When As$_{3}$Ga$_{2}$In$_{2}$Sb (space group P4mm) is calculated with r2SCAN+SOC (remark: doubtful: the cell and its end members may not have kept one structure), the mixing energy relative to InGaSb$_{2}$ and InGaAs$_{2}$ in the P4/nmm structure is 3.974 meV per atom.